r2SCAN predicts that GdFe4Al8 (space group I4/mmm) has a largest atomic magnetic moment of 7.19 μ_B, a net magnetization of 0.00 T, an abs(P(EF)) of 43 % and an energy of the lowest non-ferromagnetic order relative to the ferromagnetic state of -25 meV per magnetic atom.
r2SCAN predicts that La5Pb3 (space group P63/mcm) has a modulus of rigidity (G) of 25 GPa and an elastic modulus (E) of 64 GPa.
DD-r²SCANH with spin-orbit coupling predicts that Ag2InGaS4 (space group I-4) has a calculated electronic band gap of 2.1 eV.
r2SCAN predicts that GeVTe6 (space group C2/m) has a bulk modulus B of 16 GPa.
r²SCAN+rVV10, against HSE06's band edges predicts that interstitial H in ordered InTe0.5S2.5 (space group P1) has a deepest defect level measured from the nearest band edge of 1.03 eV, a donor level below the CBM of 1.03 eV, an acceptor ionisation energy (EA − EV) of 1.56 eV and an E_f(H_i⁺, EF = E_VBM) of -0.85 eV.
the study of adsorption in HSE06+D4 (starting from r²SCAN's structures) gives a (2-1-12)-oriented surface of Ti6CN (space group P-31c) (remark: on one of two sides that nearly tie) a HSE06+D4 adsorption energy of hydrogen of -1.63 eV.
r2SCAN predicts that MgCu2-type HfMo2 has a calculated density of 11.43 g/cc, an energy relative to competing phases of -117 meV atom⁻¹, a cohesive energy per atom of 6.04 eV atom⁻¹ and a D(EF) of 0.47 per eV per atom. In the lab, HfMo2 (phase not stated) shows a density of 11.5 g/cm³ (approximate).
PBEsol gives a (21-30)-oriented surface of Zr6FeAl2 (space group P-62m) (no spin) a surface energy σ of 1.9 J/m².
r2SCAN gives a (101)-oriented surface of Na2Au (space group I4/mcm) a surface energy σ of 0.4 J/m².
HSE06 gives CuMnInSe3 (space group Cm) a calculated electronic band gap of 1.3 eV.
r²SCAN+rVV10 gives a (111)-oriented surface of Hf3V3N (space group Fd-3m) a surface energy σ of 2.4 J/m².
the study of doping limits (r²SCAN+rVV10, against HSE06's band edges) gives InAsTe3 (space group Cmc2_1) an n-type pinning energy below the CBM of -0.11 eV and a p-type Fermi-level pinning energy above the valence-band maximum of 0.07 eV.
r²SCAN+rVV10 predicts that Ca3Pd2Al9 (space group Immm) has an average volume per atom of 19 Å³ per atom.
r2SCAN gives KZnPO4 (potassium zinc phosphate) (space group P2_1) a magnetization M of 0.0 Bohr magnetons per atom.
r2SCAN gives Sr24Nb15O60(PO4) (space group R3m) a calculated density of 4.70 g/cc, an energy relative to competing phases of 62 meV atom⁻¹ and a cohesive energy per atom of 6.26 eV atom⁻¹.
r2SCAN predicts that a (110)-oriented surface of Ta2Ni3 (space group I4/mmm) has a vacuum work function of 4.6 eV.